Computed values

| Formula | Case | Functional | Remark | Initial-state Zn 1s core-level binding energy shift relative to the Zn average in the defect-free film [eV] | Initial-state Zn 1s core-level binding energy shift relative to the same atom in the defect-free structure [eV] |
|---|---|---|---|---|---|
| amorphous InGaZnO4 | Zn atom (bonded to 5 O; 3.54 Å from the defect) at an O vacancy holding one H (charge -1; as H on metal; the missing O was bonded to 1 In and 3 Zn; nearest metals In at 1.4 Å, Zn at 2.2 Å, Zn at 2.4 Å, Zn at 3.0 Å and In at 3.2 Å) | r2SCAN | not checked against measurements; a learned potential made the glass; metals trap two of the electrons, and in HSE06 such forms are almost never as stable as charge +1; includes a lasting rearrangement of the glass; without the cell's charged background, about 0.2 eV higher per unit of positive charge; with the core hole its sign may differ | 0.19 | -0.07 |